| compound | space group | system | theory | remark | result |
|---|---|---|---|---|---|
| Cd3Sn3BiAs2Sb3 | Cm | - | r2SCAN+SOC | - | N(E) within ~0.4 eV of EF 0.146 states/eV per atom |
| CaBi | P63/mmc | - | PBEsol | - | N(E) within ~0.4 eV of EF 0.339 states/eV per atom |
| HfNb2Au9 | P-3m1 | fixed Nb2VAu9 cell | TM | doubtful: a missing or small moment may come from starting with too little spin, or none | N(E) within ~0.4 eV of EF 1.387 states/eV per atom |
| LaRuCo2 | C2/m | - | PBEsol | doubtful: it relaxed to a cell whose proportions differ from the given one's by over 8% | N(E) within ~0.4 eV of EF 1.069 states/eV per atom; spin polarization ratio near the Fermi energy -30.20 %; max. atomic spin moment ms 1.087 Bohr magnetons |
| Sn2ZrTiS4Se4 | C2/m | - | rVV10 | - | N(E) within ~0.4 eV of EF 0.323 states/eV per atom |
| Ti2CoPtNi2Zn2 | C222 | - | HSE06 | - | N(E) within ~0.4 eV of EF 0.323 states/eV per atom; highest zone-center phonon frequency of the computed cell 312.7 1/cm; enthalpy of mixing ΔH_mix from the I-4m2 end members TiPtNiZn and TiCoNiZn 19.28 meV atom⁻¹ |
| Pt5In | C2/m | - | optB88-vdW | - | N(E) within ~0.4 eV of EF 0.914 states/eV per atom |
| YAg2In | Fm-3m | - | PBEsol | - | N(E) within ~0.4 eV of EF 0.362 states/eV per atom |